Computed values

r²SCAN gives an O atom (bonded to 3 In and 1 Zn; 3.38 Å from the defect) at an O vacancy holding one H (charge -1; as H on metal; the missing O was bonded to 1 In, 1 Ga and 1 Zn; nearest metals In at 1.7 Å, Zn at 1.8 Å, Ga at 2.3 Å, In at 3.7 Å and In at 4.2 Å) in low-density amorphous structure of InGaZnO₄ at 4.75 grams per cubic centimetre (remark: such values missed their lab check; a learned potential made the glass; metals trap two of the electrons, and in HSE06 such forms are almost never as stable as charge +1) a quadrupole coupling C_Q of ¹⁷O of 2.35 MHz and a field-gradient asymmetry η of 0.84.